First-principles data

## cubic MnSTe (F-43m, cubic)
r²SCAN results
heat of formation: -0.38 eV/atom